DFT results

formula  symmetry  method  remark  k (589 nm)
GeAsS3  C2/m  B3PW91  doubtful  0.000